Simulation summary

TiCo<sub>2</sub>H<sub>6</sub> (Immm)
functional: r²SCAN
bulk modulus: 99 GPa